When C$_\text{O}$ in alpha-gallium oxide (No. 167) (q = -1, S = 1/2, no electron-phonon scattering, defect density 1e20 cm⁻³, orientational average) is calculated with HSE06 (partly with r2SCAN force constants) + T-matrix and Boltzmann transport (remark: the same calculation in r2SCAN missed its lab check on dopants that give free carriers; the defect's scattering is probably a little low; leaves out scattering by the defect's spin or reorientation; the change in the bonds probably reaches beyond the atoms calculated), the LTC at 300 K with a 20 nm boundary MFP is 5.44 W/m-K, the LTC at 300 K with a 100 nm boundary MFP is 8.19 W/m-K and the LTC at 300 K with a 1000 nm boundary MFP is 11.8 W/m-K.
We ran r2SCAN + T-matrix and Boltzmann transport on La$_\text{C}$ in diamond (carbon) (1 × 10²⁰ cm⁻³ neutral defects, each with 1 unpaired spin) (remark: this method missed its lab check; leaves out scattering by the defect's spin or reorientation; rough, as its electronic state depends on the k-points; the force constants are rough) and found that its LTC at 300 K with a 20 nm boundary MFP is 57.3 W/m-K, its LTC at 300 K with a 100 nm boundary MFP is 140 W/m-K and its LTC at 300 K with a 1000 nm boundary MFP is 234 W/m-K.
We ran PBEsol (partly with r2SCAN force constants) + T-matrix and Boltzmann transport on Cl$_\text{C}$ in 4H-silicon carbide (4H, on C(h), q = 0, 2S = 1, n$_{def}$ = 1 × 10^20 cm^-3, directional average) (remark: the same calculation in r2SCAN missed its lab check; leaves out scattering by the defect's spin or reorientation; from a small supercell, whose images affect the defect strongly) and found that its LTC at 300 K with a 20 nm boundary MFP is 22.9 W/m-K, its LTC at 300 K with a 100 nm boundary MFP is 45.8 W/m-K and its LTC at 300 K with a 1000 nm boundary MFP is 85.8 W/m-K.
We ran PBEsol (partly with r2SCAN force constants) + T-matrix and Boltzmann transport on Sc$_\text{In}$ in indium gallium zinc oxide (No. 160) (ordered approximant, 1×10²⁶ neutral defects/m³) (remark: the same calculation in r2SCAN missed its lab check; the real, disordered material conducts heat much less well) and found that its lattice thermal conductivity along the c axis at 300 K is 16.0 W/m-K.